formula, system, theory, remark, largest outward offset of the film's O from its terminal cation layer [Å]
polar o-phase (Pca21) Hf₀.₅Zr₀.₅O₂ (111) layer between two grounded Rh (111) contacts, "6 cation planes thick, ordered alloy, fcc Rh strained to fit the film, abrupt single-domain model, polarization counted from cubic fluorite, with 1/2 H added for each outermost cation at its top interface, polarized away from the top interface, at the interface that the polarization points away from", r2SCAN+rVV10, not checked against measurements, 1.10
shorted metal-ferroelectric-metal structure of Pca2_1 ZrO₂(001) with Mo(110) as top and bottom electrodes, "8 cation planes thick, bcc Mo strained to fit the film, abrupt single-domain model, polarization counted from cubic fluorite, with 1/2 O removed and 1/2 N added for each outermost cation at its top interface, polarized toward the top interface, at the interface that the polarization points toward", r2SCAN+rVV10, not checked against measurements; the film reconstructed here, 0.92
ferroelectric o-phase (Pca21) HfO₂ (001) layer between two grounded Ti-terminated TiN (111) contacts, "8 cation planes thick, rock-salt TiN strained to fit the film, abrupt single-domain model, polarization counted from cubic fluorite, with 1/2 O removed and 1/2 F added for each outermost cation at its top interface, polarized toward the top interface, at the interface that the polarization points toward", r2SCAN+rVV10, not checked against measurements, 1.37